With vdW-DF-cx, we obtain for trigonal ThAl2C2 (space group P-3m1) a density of 7.59 g/cm³ and a states at Fermi level of 0.24 per eV per atom.

Calculations on tetragonal Pd6AlSe2 (space group I4mm) with DFT-r2SCAN yield a density of 8.96 g/cm³, an energy above competing phases of 29 meV/atom, a cohesive energy of 4.14 eV/atom and a states at Fermi level of 0.45 per eV per atom.

With DFT-r2SCAN, we obtain for ThCr2Si2-type SrCo2Si2 a density of 5.26 g/cm³, an energy above competing phases of -10 meV/atom, a cohesive energy of 4.57 eV/atom and a states at Fermi level of 0.32 per eV per atom.

With DFT-r2SCAN, we obtain for cubic perovskite strontium titanate a density of 5.11 g/cm³, an energy above competing phases of -46 meV/atom and a cohesive energy of 6.45 eV/atom. As measured, it has a density of 5.11 g/cm³ (theoretical full density).